{"formula": "a-InGaZnO4 (low density, 4.75 g/cc)", "case": "O atom (bonded to 2 In and 1 Ga; 3.40 Å from the defect) at an O vacancy (charge 0; the missing O was bonded to 2 In and 1 Zn; nearest metals Zn at 1.6 Å, In at 1.9 Å, In at 2.5 Å, Ga at 3.0 Å and Ga at 3.5 Å)", "xc": "LAK on r2SCAN geometries", "remark": "such values missed their lab check; a learned potential made the glass", "¹⁷O quadrupole coupling C_Q (eQV_zz/h) [MHz]": -4.70}